tetragonal NiW (P4/mmm)
functional: PBEsol
N(E) within ~0.2 eV of E_F: 0.919 states/eV per atom

rhombohedral carborundum (SiC) (R3m), at 9 GPa
functional: r2SCAN
N(E) within ~0.2 eV of E_F: 0.129 states/eV per atom

orthorhombic TiNbVN3 (Imm2)
functional: r2SCAN
N(E) within ~0.2 eV of E_F: 0.528 states/eV per atom

B19 AuCd
functional: PBE
N(E) within ~0.2 eV of E_F: 0.301 states/eV per atom
avg. Fermi velocity v_F: 11.59 10⁵ m/s

Au2Cu2In3Sn (Pmm2)
functional: PW91
N(E) within ~0.2 eV of E_F: 0.332 states/eV per atom

K2InAs (P63/mmc), on the lattice of K2NaAs
functional: PBEsol
N(E) within ~0.2 eV of E_F: 0.407 states/eV per atom

ZrHf3N4 (C2/m), on the lattice of ZrTi3N4
functional: PBEsol
N(E) within ~0.2 eV of E_F: 0.267 states/eV per atom

cubic elemental iron (Fe) (Fm-3m), +1.6% biaxial strain in the (001) plane, other dimensions held
functional: PBE
remark: doubtful
N(E) within ~0.2 eV of E_F: 1.824 states/eV per atom
avg. Fermi velocity v_F: 3.388 10⁵ m/s
elastic strain energy: 10.59 meV per atom
average of the two in-plane principal stresses (tension taken as positive): 9.397 GPa